Calculations on V3Ru4Si in R-3m with DFT-r2SCAN yield a compression modulus of 266 GPa.
With r²SCAN+rVV10, we obtain for Au3HfTe4 in P-43m a crystallographic density Dx of 9.11 g/cm³, an E_hull (compound itself excluded from the hull) of 58 meV per atom, a cohesive energy of the solid of 3.84 eV atom⁻¹ and a N(EF) of 0.45 per eV per atom.
Calculations on Zn2GaPN4 in Pmn21 with r²SCAN+rVV10 (remark: no self-trapped carrier was found) yield a STH binding energy of 0.00 eV.
Calculations on Rh2PtSn4 in R-3m with DFT-r2SCAN yield a crystallographic density Dx of 10.21 g/cm³, an E_hull (compound itself excluded from the hull) of 33 meV per atom, a cohesive energy of the solid of 4.69 eV atom⁻¹ and a N(EF) of 0.36 per eV per atom.
With DFT-r2SCAN, we obtain for Ba3Ge2O7 in I4/mmm a crystallographic density Dx of 6.78 g/cm³, an E_hull (compound itself excluded from the hull) of 169 meV per atom and a cohesive energy of the solid of 5.27 eV atom⁻¹.
With DFT-r2SCAN, we obtain for CsCo3O6 in C2/m a compression modulus of 73 GPa.
With DFT-PBEsol, we obtain for PtGe64 in R-3m a crystallographic density Dx of 5.43 g/cm³, an E_hull (compound itself excluded from the hull) of 39 meV per atom and a N(EF) of 0.03 per eV per atom.
With DFT-r2SCAN, we obtain for ZrTiGe in I4/mmm a net magnetic moment μ of 0.00 Bohr magnetons per atom.
Calculations on Ag2HgGeTe2S2 in C2 with DFT-r2SCAN yield a G-modulus of 14 GPa and a Young modulus of 39 GPa.
Calculations on rocksalt magnesium sulphide with DFT-r2SCAN yield a formation enthalpy of -1.68 eV atom⁻¹. Experiment gives it a formation enthalpy of -348 kJ/mol (niningerite, 298.15 K).
With DFT-r2SCAN, we obtain for Sc2GaC in P63/mmc a net magnetic moment μ of 0.00 Bohr magnetons per atom.
With r²SCAN+rVV10, we obtain for magnesium carbodiimide in R-3m a crystallographic density Dx of 2.50 g/cm³, an E_hull (compound itself excluded from the hull) of -325 meV per atom and a cohesive energy of the solid of 5.57 eV atom⁻¹.
Calculations on Ag2CdSiS4 in Pmn21 with r²SCAN+rVV10 yield a compression modulus of 64 GPa.
Calculations on MgFe48Sn15 in Fmm2 with DFT-r2SCAN yield a net magnetic moment μ of 1.99 Bohr magnetons per atom.
Calculations on Rb2SnTe5 in I4/mcm with r²SCAN+rVV10 yield a calculated electronic band gap of 0.81 eV.
With DFT-r2SCAN, we obtain for perovskite lanthanum rhodium oxide (100) an ionization energy of 4.33 eV.
Calculations on a neutral tin monovacancy (V(Sn)) in Ba3Ag4Sn4 in Immm with DFT-r2SCAN yield a change in net spin moment caused by a single vacancy of 0.00 Bohr magnetons.
Calculations on Pd5Te2 in C2/m with DFT-r2SCAN yield a net magnetic moment μ of 0.00 Bohr magnetons per atom.
Calculations on PrRh2Pb in Pmma with DFT-r2SCAN yield a crystallographic density Dx of 10.51 g/cm³, an E_hull (compound itself excluded from the hull) of -14 meV per atom and a N(EF) of 0.61 per eV per atom.
With DFT-r2SCAN, we obtain for a neutral oxygen monovacancy (V(O)) in Sc3AlO6 in R-3 a change in net spin moment caused by a single vacancy of 0.00 Bohr magnetons.
With DFT-r2SCAN, we obtain for La2Al3Si in Pmm2 a formation enthalpy of -0.63 eV atom⁻¹.
Calculations on zinc replacing aluminum (Zn(Al)) in Al4TiO8 in C2/m with r²SCAN, against HSE06's band edges yield an acceptor ionization energy of 1.34 eV and a depth of the defect's deepest level from the nearer band edge of 1.34 eV.
Calculations on CoCu (0001) in R-3m with DFT-r2SCAN yield a vacuum work function of 4.94 eV.
With DFT-r2SCAN, we obtain for Sc3Tl (211) in Pm-3m a surface energy γ of 1.35 J m⁻².